Compound & System & Functional & Remark & O character of the VBM & Normalised weight w_Ti at the conduction band edge & Normalised weight w_O at the conduction band edge \\
\hline
perovskite BaTiO3 with 1 Sr for Ba and 1 Hf for Ti in 8 formula units & one quasi-random cell, stress-free, space group R3m & r2SCAN+rVV10 & not checked against measurements & 0.99 & 0.87 & 0.10 \\